Task: estimate the MS-B86bl result for Fe4NiAl2 in R-3m (at 2 GPa).
Answer: calculated band gap 0.00 eV

Q: What does MS0 give for C26H26Br2N2O3 in P-1 (remark: doubtful)?
A: The hole mass (harmonic mean over directions) is 2.261 m_e.

Q: What does DFT (PBEsol) give for RbHg4Bi3 in P4/mmm (remark: doubtful)?
A: The density of states within about 0.2 eV of the Fermi level is 0.442 states/eV per atom.

Task: estimate the DFT (PBEsol) result for Pb2SnSiAs4 in I-4.
Answer: energy of formation 0.09 eV per atom

Q: What does hybrid DFT (HSE06) give for BeSiSb2 in Amm2 (remark: doubtful: the cell isn't fully relaxed)?
A: The calculated band gap is 0.00 eV.

Q: What does DFT (PBEsol) give for Fe3Zn in R-3m (spins ferromagnetic)?
A: The density of states within about 0.4 eV of the Fermi level is 1.202 states/eV per atom, the spin polarisation near the Fermi level is 10.45 % and the largest spin moment on one atom is 1.625 μB.

Q: What does DFT (r2SCAN) give for PtPd2Cu9 in I4/mmm (I4/mmm order with 56% unlike pairs)?
A: The energy of formation is -0.13 eV per atom.

Q: What does hybrid DFT (HSE06) give for WAl8 in I4/mmm (-1% biaxial strain in the (001) plane)?
A: The calculated band gap is 0.00 eV.

Q: What does rev-vdW-DF2 give for Hf2S3Se in Pm?
A: The volume is 22.7 Å³ per atom.

Task: estimate the hybrid DFT (HSE06) result for Mg8Al in I4/mmm.
Answer: calculated band gap 0.00 eV

Task: estimate the DFT (r2SCAN) result for IrNi3Si2 in P-6m2.
Answer: density of states within about 0.2 eV of the Fermi level 0.547 states/eV per atom

Task: estimate the GW (G₀W₀@r²SCAN) result for Li7TaO6 in R3 (+1% biaxial strain in the (10-10) plane).
Answer: calculated smallest direct gap 7.254 eV

Q: What does r²SCAN+rVV10 give for Ta4VTi5 in P4/mmm?
A: The energy of formation is 0.14 eV per atom.

Task: estimate the MACE-MPA-0 (machine-learned potential) result for Pb2Zn2SeTe3 in P-4m2 (at 3 GPa).
Answer: volume 33.1 Å³ per atom

Task: estimate the DFT (PBEsol) result for CaAgSn2 in P4/nmm.
Answer: lowest optical phonon at the zone centre (negative if imaginary) 32.93 cm⁻¹

Task: estimate the r²SCAN+rVV10 result for Mn3Fe2Co2 in R3m (+1% biaxial strain in the (0001) plane).
Answer: density of states within about 0.2 eV of the Fermi level 1.447 states/eV per atom

Q: What does OFR2 give for CoPtRu2Si5 in P3m1?
A: The density of states within about 0.2 eV of the Fermi level is 0.427 states/eV per atom.

Q: What does HSE06+D3 give for COTe in R3m (at 2 GPa)?
A: The calculated band gap is 3.26 eV.

Q: What does PET-OMat-S (machine-learned potential) give for MoIn2SbO8 in Cmmm?
A: The lowest optical phonon at the zone centre (negative if imaginary) is 47.51 cm⁻¹.

Q: What does SCAN give for CsCrTe2 in R3m (at 1 GPa)?
A: The largest spin moment on one atom is 3.040 μB.

Q: What does GW (G₀W₀@r²SCAN) give for TlVF8 in Amm2 (+1% uniaxial strain along [001])?
A: The calculated smallest direct gap is 4.905 eV.

Q: What does MS2 give for BaHfN2 in P4/nmm?
A: The energy of formation is -1.36 eV per atom.

Task: estimate the hybrid DFT (HSE06) result for ScNbO4 in Cmmm (-1.6% uniaxial strain along [100]).
Answer: mean electron mass 0.88 electron masses

Q: What does MACE-MPA-0 (machine-learned potential) give for Pt4Cu3AgPb8 in P-3m1?
A: The shear modulus (Hill average) is 18.59 GPa, the Young's modulus (Hill average) is 50.18 GPa, the elastic constant C11 is 72.97 GPa, the elastic constant C12 is 43.05 GPa, the elastic constant C13 is 39.06 GPa and the elastic constant C33 is 122.8 GPa.